DFT results

crystal	case	method	remark	areal density of Nb(film)–Sr(electrode) contacts [per nm²]	shortest Nb(film)–Sr(electrode) distance [Å]	mean separation of film Nb and electrode Sr atoms in contact across the interface [Å]	areal density of K(film)–Sr(electrode) contacts [per nm²]	shortest K(film)–Sr(electrode) distance [Å]	mean separation of film K and electrode Sr atoms in contact across the interface [Å]
short-circuited thin-film capacitor of (001)-oriented P4mm KNbO3 contacted by the SrO planes of two SrNbO3(001) electrodes	17 cation planes thick, ending in NbO2, cubic perovskite SrNbO3 strained to fit the film, started as one domain, polarity named as it started, at the interface that the polarization points toward	r²SCAN+rVV10	not checked against measurements; the film split into two opposed domains, so its polarization and field are only means	25.4	3.45	3.45	6.3	4.05	4.05